Crystal & Case & Functional & Remark & Result \\
\hline
amorphous InGaO_x (In/Ga = 2/1) & In atom (with a share of the trapped electrons; neighbours O at 2.15, 2.21, 2.34 and 2.45 Å; nearest metal Ga at 3.07 Å; 3.48 Å from the defect) at an O vacancy holding one H (charge -1; as H on metal; the missing O was bonded to 2 In and 1 Ga; nearest metals Ga at 1.8 Å, In at 2.0 Å, In at 2.4 Å, In at 3.4 Å and In at 3.5 Å) & HSE06 on r2SCAN geometries & such values missed their lab check, which had only other elements; a learned potential made the glass; it may ionize in a larger cell; metals trap two of the electrons, and in HSE06 such forms are almost never as stable as charge +1; includes a lasting rearrangement of the glass & nuclear quadrupole interaction constant C_Q(¹¹⁵In) 264 MHz; quadrupolar asymmetry parameter η$_{Q}$ 0.60 \\
amorphous InZnO_x (In/Zn = 2/1) & In atom (bonded to 6 O; 3.87 Å from the defect) at an O vacancy with one H 3.8 Å away (charge -1; as H on metal; the missing O was bonded to 3 In and 1 Zn; the metals nearest to the vacant site are Zn at 1.8 Å, In at 1.8 Å, In at 2.2 Å, Zn at 2.9 Å and In at 3.2 Å) & DFT-r2SCAN & such values missed their lab check, which had only other elements; a learned potential made the glass; it may ionize in a larger cell; metals trap two of the electrons, and in HSE06 such forms are almost never as stable as charge +1 & nuclear quadrupole interaction constant C_Q(¹¹⁵In) 230 MHz; quadrupolar asymmetry parameter η$_{Q}$ 0.62 \\
amorphous InGaO_x (In/Ga = 3/1) & In atom (bonded to 6 O; 4.00 Å from the defect) at interstitial H (charge -1; as a hydroxyl; nearest metals In at 2.5 Å, In at 2.6 Å, In at 2.8 Å, In at 3.0 Å and In at 3.3 Å) & HSE06 on r2SCAN geometries & such values missed their lab check, which had only other elements; a learned potential made the glass; it may ionize in a larger cell; metals trap two of the electrons, and in HSE06 such forms are almost never as stable as charge +1 & nuclear quadrupole interaction constant C_Q(¹¹⁵In) -132 MHz \\
amorphous InZnO_x (In/Zn = 1/2) & In atom (bonded to 5 O at 2.08 to 2.25 Å), pristine, quenched model 6 & DFT-r2SCAN & such values missed their lab check, which had only other elements; a learned potential made the glass & nuclear quadrupole interaction constant C_Q(¹¹⁵In) 223 MHz; quadrupolar asymmetry parameter η$_{Q}$ 0.77 \\